Simulation summary

| compound | symmetry | functional | result |
|---|---|---|---|
| zeta-Nb2O5 (11-1) surface | - | DFT (r2SCAN) | E_surf 0.90 J/m² |
| ZrSnTe4 | Cmc2_1, #36 | AMSET without the carriers' screening of phonons (r2SCAN's bands fitted to HSE06's, with spin-orbit coupling) | AMSET hole drift mobility at T = 900 K 36 cm² V⁻¹ s⁻¹; peak thermoelectric power factor (PF) for holes calculated with AMSET at 900 K 10.7 μW/(cm K²); AMSET thermopower at 900 K for 10¹⁹ cm⁻³ hole doping 293 uV/K; dimensionless figure of merit at 900 K, optimized over hole concentration, for an assumed phonon thermal conductivity 0.66; hole drift mobility along the second-best axis at T = 900 K from AMSET 32 cm² V⁻¹ s⁻¹; intrinsic hole–polar-phonon scattering rate at 900 K 92.5 per ps |